Calculated properties

* SnSi7C8 [#6], neutral interstitial lithium (Li_i), supercell size: 32 atoms, reference: pure elements: PET-OMat-S+D3(BJ) (machine-learned potential) defect formation enthalpy ΔHf 0.92 eV
* Sn3Ge3Si4 [#8], neutral tin monovacancy (V_Sn) (next to 4 Ge), supercell size: 30 atoms, reference: pure elements: PET-OMat-S (machine-learned potential) defect formation enthalpy ΔHf 1.52 eV
* Zn4SSe2Te [#156], neutral tellurium monovacancy (V_Te), supercell size: 32 atoms, reference: pure elements: PBE defect formation enthalpy ΔHf 2.45 eV
* Zn2SeTe [#156], neutral antisite zinc on the tellurium sublattice (Zn_Te), supercell size: 36 atoms, reference: pure elements: LDA (remark: doubtful: it includes the strain energy of another functional's geometry) defect formation enthalpy ΔHf 3.40 eV
* orthorhombic LaScO3, neutral scandium monovacancy (V_Sc), supercell size: 40 atoms, reference: pure elements: PBEsol defect formation enthalpy ΔHf 13.66 eV
* Na2BiNbO6 [#146], neutral oxygen monovacancy (V_O) (site 1 of 2), supercell size: 30 atoms, reference: pure elements: LAK (remark: doubtful: it includes the strain energy of another functional's geometry) defect formation enthalpy ΔHf 0.75 eV
* alpha-rhombohedral B, neutral lattice vacancy (V_B) (7-fold site), supercell size: 48 atoms, reference: pure elements: PBEsol defect formation enthalpy ΔHf 3.28 eV
* Si, neutral silicon self-interstitial (Si_i), supercell size: 54 atoms, reference: pure elements: SCC-DFTB (tight binding) defect formation enthalpy ΔHf 6.44 eV
* orthorhombic CrB, neutral interstitial hydrogen (H_i), chromium-rich, 24 atoms/cell: LDA (remark: doubtful: it includes the strain energy of another functional's geometry) defect formation enthalpy ΔHf 0.61 eV
* Ga5As3Sb2 [Cm], neutral Ga-on-Sb antisite (site 2 of 2), 30-atom cell, from the pure elements: PBE+D3(BJ) (remark: doubtful: it includes the strain energy of another functional's geometry) defect formation enthalpy ΔHf 1.24 eV
* CuAuSn [I4/mmm], neutral Au vacancy, 30-atom cell, from the pure elements: PBEsol defect formation enthalpy ΔHf 0.97 eV
* WMo2C3 [#187], neutral interstitial nitrogen (N_i), supercell size: 24 atoms, reference: pure elements: r2SCAN defect formation enthalpy ΔHf 3.88 eV
* pyrite-type SiP2 [Pa-3], neutral Si-on-P antisite, 24-atom cell, P-rich: r2SCAN (remark: doubtful: it includes the strain energy of another functional's geometry) defect formation enthalpy ΔHf 1.62 eV
* HfTiSi2 [#11], neutral hafnium self-interstitial (Hf_i), supercell size: 32 atoms, reference: pure elements: optB88-vdW (remark: doubtful: it includes the strain energy of another functional's geometry) defect formation enthalpy ΔHf 4.48 eV
* Na3CaLuSe4 [#215], neutral antisite sodium on the calcium sublattice (Na_Ca), supercell size: 36 atoms, reference: pure elements: SevenNet-0 (machine-learned potential) defect formation enthalpy ΔHf 1.04 eV
* RbKBa6 [#187], neutral antisite rubidium on the barium sublattice (Rb_Ba) (site 1 of 2), supercell size: 24 atoms, reference: pure elements: r2SCAN+SOC (remark: doubtful: it includes the strain energy of another functional's geometry) defect formation enthalpy ΔHf 0.19 eV